[r2SCAN+rVV10] pseudobrookite Ga2TiO5(0 2 3) surface: surface energy = 1.16 J/m²
[r²SCAN] strontium calcium titanium oxide (SrCaTi2O6) (space group Pmc2_1), (1 0 0)-oriented surface: surface energy = 1.24 J/m²
[r²SCAN] strontium gallium oxide (Sr3Ga2O6) (space group R-3), (10-11)-oriented surface (remark: perhaps lowered by a distortion): surface energy = 1.00 J/m²
[r²SCAN] ScZr4N4 (space group I4/m), (100) surface: surface energy = 1.96 J/m²
[r²SCAN] bismuth zirconium oxide (BiZrO4) (space group P-1), (0 1 0)-oriented surface: surface energy = 0.80 J/m²
[r²SCAN] MgTeO4(0 1 0) surface (space group P2/c): surface energy = 0.95 J/m²
[r²SCAN] Sr6CaSn(BO3)6(11-20) surface (space group R-3): surface energy = 0.97 J/m²
[r²SCAN] Rb2HgAsBr6 (space group Fm-3m), (111) surface: surface energy = 0.00 J/m²
[r²SCAN] Hf4AlP (space group P4/mcc), (211) surface: surface energy = 2.01 J/m²
[r2SCAN+rVV10] lanthanum tin sulfide (La3SnS6) (space group Cmc2_1), (1 1 0)-oriented surface: surface energy = 0.68 J/m²
[r²SCAN] Mn3Fe3Ga2 (space group Pmmm), (001) surface: surface energy = 1.86 J/m²
[r2SCAN+U] NaTl2MoF6 (space group Fm-3m), (100) surface: surface energy = 0.38 J/m²